Simulation summary

## amorphous SiO2 bearing 4.1 OH groups per square nanometer, Ge atom (in GeH2; bonded to 2 H, and to 2 O of the surface) of the adsorbed product of the step O-H* + O-GeH3* → (O)2GeH2* + H2 (earlier: Ge2H6 binds at O-H and loses GeH3 as GeH4; GeH3 = germyl), surface coverage 0.69 nm⁻²
r2SCAN ΔSCF on r2SCAN+rVV10 geometries results
remark: not checked against measurements; one small patch, and a learned potential made the glass; the surface is metastable, as it has a lower form; a 3p hole stands in for the 3d one; the product may have lower forms
core-level Ge 3d5/2 binding-energy shift (relative to Ge bonded to 3 H and Ge in gaseous Ge2H6): 1.46 eV
initial-state part of the Ge 3d5/2 shift (relative to Ge bonded to 3 H and Ge in gaseous Ge2H6): 1.75 eV
final-state (screening) part of the Ge 3d5/2 shift (relative to Ge bonded to 3 H and Ge in gaseous Ge2H6): -0.29 eV